Calculated properties

We ran HSE12s on the (11$\bar{2}$0) face of BaGePtSr (R3m, No. 160) (4.4-Å-thick slab) (remark: doubtful: it includes the strain energy of another functional's geometry) and found that its surface formation energy is 0.57 J/m².

When the (11$\bar{2}$0) face of HfS$_2$Sn (R$\bar{3}$m, No. 166) (13.9-Å-thick slab) is calculated with r2SCAN, the surface formation energy is 0.70 J/m².

When the (10$\bar{1}$0) face of PdPt$_2$Sn$_6$ (P$\bar{3}$m1, No. 164) (7.9-Å-thick slab) is calculated with LDA (remark: doubtful: it includes the strain energy of another functional's geometry), the surface formation energy is 0.96 J/m².

When the (0001) face of BiCo$_3$La$_3$ (P6$_3$/m, No. 176) (10.6-Å-thick slab) is calculated with SevenNet-l3i5 (machine-learned potential), the surface formation energy is 0.68 J/m².

We ran LDA on the (11-20) surface of SrAu6Ge (R-3m) (17.1 Å film) (remark: doubtful: it includes the strain energy of another functional's geometry) and found that its surface formation energy is 1.22 J/m².

When the (10$\bar{1}$0) face of Ca$_2$Mg$_6$Y (P6/mmm, No. 191) (7.9-Å-thick slab) is calculated with PET-OMat-S (machine-learned potential), the surface formation energy is 0.61 J/m².

When the (100) face of C$_2$TaV (C2/m, No. 12) (12.9-Å-thick slab) is calculated with PET-MAD-S 1.6 (machine-learned potential), the surface formation energy is 1.54 J/m².

We ran PBEsol on the (100) face of NbPd$_7$ (I4/mmm, No. 139) (7.8-Å-thick slab) and found that its surface formation energy is 2.07 J/m².

When the (11-20) surface of LaZnAsN (R3m) (7.9 Å film) is calculated with PBEsol, the surface formation energy is 0.81 J/m².

When the (100) face of Al$_8$In (I4/mmm, No. 139) (8.8-Å-thick slab) is calculated with MS1 (remark: doubtful: it includes the strain energy of another functional's geometry), the surface formation energy is 0.92 J/m².

We ran PBEsol on the (110) surface of Cs2AgGaCl6 (Fm-3m) (14.3 Å film) and found that its surface formation energy is 0.19 J/m².

When the (100) surface of Ta3Mo5 (I4/mmm) (11.2 Å film) is calculated with vdW-DF2 (remark: doubtful: it includes the strain energy of another functional's geometry), the surface formation energy is 2.41 J/m².

When the (010) face of C$_2$KNa (Pnma, No. 62) (10.9-Å-thick slab) is calculated with PBEsol, the surface formation energy is 0.44 J/m².

We ran EAM (force field) on the (110) surface of Pt4Ni5 (C2/m) (6.7 Å film) and found that its surface formation energy is 2.78 J/m².

We ran r2SCAN+D3(BJ) on the (100) surface of TaAsO5 (P4/n) (13.3 Å film) and found that its surface formation energy is 1.39 J/m².

When the (100) face of AsSn (I4mm, No. 107) (9.9-Å-thick slab) is calculated with r2SCAN+rVV10 (remark: doubtful: it includes the strain energy of another functional's geometry), the surface formation energy is 0.75 J/m².

When the (10$\bar{1}$0) face of CoGaY (P$\bar{6}$2m, No. 189) (17.9-Å-thick slab) is calculated with r2SCAN, the surface formation energy is 1.59 J/m².

When the (110) face of CoGeMgRu (F$\bar{4}$3m, No. 216) (10.4-Å-thick slab) is calculated with r2SCAN+rVV10, the surface formation energy is 1.98 J/m².

We ran BLYP on the (010) face of C$_2$TaZr (Pmmn, No. 59) (4.6-Å-thick slab) (remark: doubtful: it includes the strain energy of another functional's geometry) and found that its surface formation energy is 1.25 J/m².

We ran PBEsol on the (010) surface of SnZnO2 (Pm) (15.3 Å film) and found that its surface formation energy is 0.61 J/m².

When the (001) face of AgGaOS (P2$_1$/c, No. 14) (11.6-Å-thick slab) is calculated with PBEsol, the surface formation energy is 0.48 J/m².

When the (100) face of Ag$_3$Te (I4/mmm, No. 139) (4.3-Å-thick slab) is calculated with r2SCAN, the surface formation energy is 0.55 J/m².

When the (100) face of NiRb$_2$Sb$_2$ (Cmcm, No. 63) (14.7-Å-thick slab) is calculated with r2SCAN, the surface formation energy is 0.24 J/m².

We ran HSE06 on the (110) face of Hf$_2$InPt$_2$Sb (I$\bar{4}$2d, No. 122) (4.5-Å-thick slab) (remark: doubtful: it includes the strain energy of another functional's geometry) and found that its surface formation energy is 1.72 J/m².